compound; system; method; remark; result
(100) germanium with a 2×1 dimer reconstruction and every dimer atom singly H-terminated; etch step (*Ge)2(*GeH)GeF + HF(g) + H2O(g) → (*Ge)(*GeH)GeF2 + *GeH + H2O(g) (HF breaking the Ge-Ge back bond, with H2O as the proton's relay), periodic slab with a lateral area of 1.28 nm²; RPBE//r2SCAN+rVV10; not checked against measurements; "total adsorption energy of the two co-adsorbed reactants (negative for exothermic adsorption) -0.24 eV; net energy change from isolated reactants to isolated products 0.41 eV; final-state energy relative to the separated reactants (products still adsorbed) 0.37 eV; desorption energy E_des of the volatile product 0.04 eV"
hydroxylated (101) face of α-cristobalite (SiO2) bearing 4.9 Q³ silanols per nm²; "etch step (*O)3Sn(OH) + HF(g) + H2O(g) → (*O)3SnF + H2O(g) + H2O(g) (HF replacing OH, with H2O as the proton's relay; Sn in place of the reacting Si atom), periodic slab with a lateral area of 1.63 nm²"; RPBE//r2SCAN+rVV10; "not checked against measurements; a lower adsorbed state, with the proton already passed, may exist"; total adsorption energy of the two co-adsorbed reactants (negative for exothermic adsorption) -0.82 eV
β-Si3N4(0001) with 6.0 OH and 6.0 NH per nm²; etch step (*N)2(*NH)SiF + HF(g) + HF(g) → (*N)2SiF2···*NH2 + HF(g) (HF adding across the Si-N back bond (to *NH), with a second HF as the proton's relay), 1.50 nm² cell; r2SCAN+rVV10; "not checked against measurements; the surface is metastable, as it has a lower form"; "total adsorption energy of the two co-adsorbed reactants (negative for exothermic adsorption) -1.12 eV; net energy change from isolated reactants to isolated products 0.19 eV; final-state energy relative to the separated reactants (products still adsorbed) -0.51 eV; desorption energy E_des of the volatile product 0.71 eV"
Si(110) with a monolayer of H (one on each outermost Si atom); etch step (*Si)(*SiH)2SiH + H2O(g) + H2O(g) → (*Si)(*SiH)2Si(OH) + H2(g) + H2O(g) (H2O replacing H, with a second H2O as the proton's relay), periodic slab with a lateral area of 1.25 nm²; HSE06-D3(BJ)//r2SCAN+rVV10; not checked against measurements; "total adsorption energy of the two co-adsorbed reactants (negative for exothermic adsorption) -0.49 eV; net energy change from isolated reactants to isolated products -0.48 eV; final-state energy relative to the separated reactants (products still adsorbed) -0.79 eV; energy change on desorption of both gaseous product molecules 0.31 eV"